ZrPdAs [P31m], Nb_Zr, 1 of 9 replaced by r²SCAN+SOC -> average DOS within approximately ±0.4 eV of the Fermi level 0.568 states/eV per atom
Ti8Nb8Mo15Pb [Immm] by optB86b-vdW -> average DOS within approximately ±0.4 eV of the Fermi level 1.067 states/eV per atom
Sc4Ir3Ni [I4/mmm], Co substituting for Ir (site 1 of 2), 1 in 12 by HSE -> average DOS within approximately ±0.4 eV of the Fermi level 0.321 states/eV per atom
AuCu2Sn3 [R-3c] by HISS -> average DOS within approximately ±0.4 eV of the Fermi level 0.276 states/eV per atom